According to RPBE//rev-vdW-DF2, the reaction ScCp2Cl* + H* → ScCpCl* + CpH* on Sc/Si-terminated ScSi(010) (axes c < a < b) (remark: this method puts whole depositions too far uphill; the program warned about an electronic state) has a ΔrE for separately adsorbed species of 0.91 eV.
According to scalar-relativistic ωB97M-V, an isolated pair of neutral O and Lu atoms (lowest electronic state found, classical scattering by the repulsive part of the potential, by centre-of-mass energy) (remark: not checked against measurements) has a diffusion cross section at 100 eV of 2.68 Å², a diffusion cross section at 300 eV of 1.69 Å², a diffusion cross section at 1000 eV of 0.894 Å² and a diffusion cross section at 3000 eV of 0.435 Å².
At the scalar-relativistic MP2 level, a free pair of neutral nitrogen and arsenic atoms (lowest state found, classical two-body scattering using the repulsive portion of V(R), COM collision energy) (remark: not checked against measurements) shows a diffusion cross section at 100 eV of 2.39 Å² and a diffusion cross section at 300 eV of 1.36 Å².
According to r2SCAN+rVV10, the reaction OH* + Si(nBu)(OH)3 → C4H11O3Si* + H2O (Si(nBu)(OH)3 = butyltrihydroxysilane) on amorphous Al2O3 with 7.2 OH per nm² (1.11 nm² cell) (remark: one patch of a glass that a learned potential made; the slab has a lower form) has a dTS(H–O) of the bond formed in the reaction of 1.19 Å, a dTS(Al–O) of the bond formed in the reaction of 2.10 Å, an O–H separation at the saddle point for the bond that breaks of 1.23 Å, an Al–O separation at the saddle point for the bond that breaks of 1.84 Å and a lower bound on the magnitude of the imaginary vibrational frequency at the transition state of 244 cm^-1.
According to r2SCAN+rVV10, the band of the rock of CH3 bonded to Si (mixed with the antisymmetric Si-C stretch of CH3 bonded to Si; the 2nd highest in wavenumber of 3 such; 2 modes per cell) at the reacting site after the step N-H* + SiMe2(NMe2)2 → N-SiMe2(NMe2)* + HNMe2 on β-Si3N4(0001) with surface densities of 6.0 nm⁻² for NH2 and 6.0 nm⁻² for NH (cell area 1.5 nm²) (remark: such values missed their lab check in r2SCAN+rVV10; the product may have lower forms) has a position of the band's lowest-lying mode in the harmonic approximation of 750 cm^-1 and a harmonic wavenumber of the highest mode in the band of 782 cm^-1.
At the PW6B95-D3(BJ)//ωB97X-D3(BJ) level, the gas-phase ligand exchange Si(CH3)3(N(CH3)2) + AlCl3 → SiCl(CH3)3 + Al(N(CH3)2)Cl2 (remark: not checked against measurements) shows a ΔrH(298 K) of -7.3 kJ mol⁻¹.
According to r2SCAN meta-GGA, an O atom (bonded to 1 In, 1 Ga and 1 Zn; 3.32 Å from the defect) at an O vacancy (charge +2; the missing O was bonded to 1 In, 2 Ga and 1 Zn; nearest metals Ga at 2.3 Å, In at 2.4 Å, Ga at 2.5 Å, Ga at 2.8 Å and Zn at 2.9 Å) in amorphous InGaZnO4 (remark: not checked against measurements; a learned potential made the glass; without the cell's charged background, about 0.2 eV higher per unit of positive charge; with the core hole its sign may differ) has an O 1s binding energy shift without final-state effects, relative to the O average in the defect-free film of 0.10 eV and an initial-state oxygen 1s core-electron binding energy minus that of the same atom without the defect of 0.23 eV.
According to r2SCAN on r2SCAN+rVV10 geometries, intact adsorbed SiH2I2 on bare NiAl (110) substrate (surface coverage 1.08 nm⁻²) (remark: partly dissociated, with a bond stretched by over 18%) has a Φ (with adsorbate) of 4.25 eV.